First-principles data

[RPBE] TiSiC2 (P63mc): hole conductivity effective mass (directional harmonic mean) = 0.689 m_0
[PBE] TiSi2C3 (P3m1), ε_biax = -1.5% in the (0001) plane (remark: doubtful): hole conductivity effective mass (directional harmonic mean) = 0.841 m_0
[GFN1-xTB (tight binding)] GeSi2N4 (P21/m): hole conductivity effective mass (directional harmonic mean) = 2.097 m_0
[LDA] ScAlN2 (P3m1): hole conductivity effective mass (directional harmonic mean) = 2.682 m_0
[RPBE] GeSb2SeTe3, sheet, biaxially strained in plane by -1.2%: hole conductivity effective mass (directional harmonic mean) = 0.256 m_0
[PBE] NaCuO (I4/mmm), -3% biaxial strain in the (100) plane: hole conductivity effective mass (directional harmonic mean) = 3.590 m_0, total energy per atom referenced to zero strain = 7.696 meV per atom, mean in-plane stress (negative in compression) = -2.585 GPa
[PBE] PbSi4C5 (R3m), ε_biax = -2.4% in the (0001) plane (remark: doubtful: the gap is so narrow that the bands may be inverted): hole conductivity effective mass (directional harmonic mean) = 0.592 m_0
[PBEsol] HfNbNO3 (P21) (remark: doubtful): hole conductivity effective mass (directional harmonic mean) = 1.642 m_0
[PBE+U] Zn2TiGeO6 (R3) (remark: doubtful): hole conductivity effective mass (directional harmonic mean) = 1.343 m_0
[PBEsol] HfZrP2I2, sheet: hole conductivity effective mass (directional harmonic mean) = 0.325 m_0
[PBEsol] Sr2PtSeO6 (C2/m) (remark: doubtful): hole conductivity effective mass (directional harmonic mean) = 3.450 m_0
[WC] Ga6Al2P7As (P3m1), ε_biax = +2.25% in the (0001) plane, all other strains zero: hole conductivity effective mass (directional harmonic mean) = 0.279 m_0
[PBE+D3(BJ)] AlGaPAs (Pmc21), applied [001]–[010] shear of +3.6%: hole conductivity effective mass (directional harmonic mean) = 0.263 m_0
[PW91] Na2Li3F5 (I4/mmm), ε_biax = +3% in the (001) plane (remark: doubtful): hole conductivity effective mass (directional harmonic mean) = 3.528 m_0
[r2SCAN] Ba2ZrPbO6 (P4/mmm) (remark: doubtful): hole conductivity effective mass (directional harmonic mean) = 1.226 m_0
[PBEsol] GeSiO4 (I41md), +1% axial strain along [110] at fixed cross-section: hole conductivity effective mass (directional harmonic mean) = 1.257 m_0, total energy per atom referenced to zero strain = 0.709 meV per atom, uniaxial stress σ (positive in tension) = 3.326 GPa
[PBE] MgZnO2 (P3m1), ε_biax = -2% in the (10-10) plane (remark: doubtful): hole conductivity effective mass (directional harmonic mean) = 0.765 m_0
[RPBE] GeSi3O8 (C2), -0.5% uniaxial strain parallel to [010]: hole conductivity effective mass (directional harmonic mean) = 2.439 m_0, total energy per atom referenced to zero strain = 0.159 meV per atom, uniaxial stress σ (positive in tension) = -0.244 GPa
[PBE] Cs2RbTaS8 (I-42m): hole conductivity effective mass (directional harmonic mean) = 1.457 m_0
[PBEsol] Sc5AlN6 (R3), fixed Ga5AlN6 cell (remark: doubtful): hole conductivity effective mass (directional harmonic mean) = 2.277 m_0
[PBEsol] GeSi4C5 (P3m1): hole conductivity effective mass (directional harmonic mean) = 0.566 m_0
[r2SCAN] Zr3Hf3N8 (Imm2) (remark: doubtful): hole conductivity effective mass (directional harmonic mean) = 0.654 m_0
[rev-vdW-DF2] K2TaNbO6 (P4/mmm) (remark: doubtful): hole conductivity effective mass (directional harmonic mean) = 1.552 m_0
[PBE] YIn2GaN4 (Cm): hole conductivity effective mass (directional harmonic mean) = 1.212 m_0, arithmetic mean of the Voigt and Reuss shear moduli = 45.02 GPa, isotropic Young's modulus in the Voigt–Reuss–Hill (VRH) scheme = 120.3 GPa, νH = 0.336, longitudinal wave speed cL in a polycrystal = 5.535 km s⁻¹